Simulation summary

According to r2SCAN molecular dynamics, a recoil event initiated on the gallium sublattice of InGaAs2 (CuAu-ordered zinc blende, PKA bonded to 4 As, 144-atom supercell, 0 K, recoil along [0.32 -1 -0.62], 23° from the nearest bond direction, impact parameter 1.0 Å to the As atom 2.3 Å ahead) (remark: not checked against measurements) has an energy stored in the relaxed damage (after a recoil of 24.8 eV) of 5.78 eV.